(112̄0)-oriented intermetallic LaNiCuGa surface (space group #160), 10.5 Å thin film by DFT (PBEsol) -> electronic DOS in a window of about ±0.2 eV centered on the Fermi energy 0.828 states/eV per atom
Zn₃STe₂ (space group #44) by r2SCAN+SOC -> conduction-band effective mass 0.14 m_e
calcium rhodium oxide (CaRh₃O₄) (space group #223), neutral missing O atom, 32 atoms per supercell, pure elements as reference by DFT (PBEsol) -> defect formation energy 3.33 eV
MgCu2GeSe4 (space group I-42m) by BEEF-vdW (remark: doubtful: the gap is so narrow that the bands may be inverted) -> conduction-band effective mass 0.06 m_e
Ni₂CaP₂O₈ (space group #148), Ba at the Ca position, on 1 of 4 sublattice sites by DD-RSH-CAM -> computed widest band gap in the vicinity of the Fermi level 8.143 eV, computed energy of the lowest unoccupied state relative to the highest occupied state 8.143 eV, total magnetic moment per cell 0.000 μB, maximum local spin moment 1.857 μB
intermetallic LaZnGa₃ (space group #2), neutral missing Zn atom, 30 atoms per supercell, pure elements as reference by AM05 (remark: doubtful: it includes the strain energy of another functional's geometry) -> defect formation energy 0.82 eV
lead oxide (PbO₂) (space group #62), Pt at the Pb position, on 1 of 8 sublattice sites by r2SCAN meta-GGA -> length of lattice vector a 8.171 Å, b 3.443 Å, c 5.613 Å, mean dopant-site bond length (CN = 7) 2.173 Å, change in average atomic volume -1.875 %
cesium zinc arsenide (CsZnAs) (space group #12), (0 1 0) facet, 10.4 Å thin film by TM -> VBM depth below vacuum 3.31 eV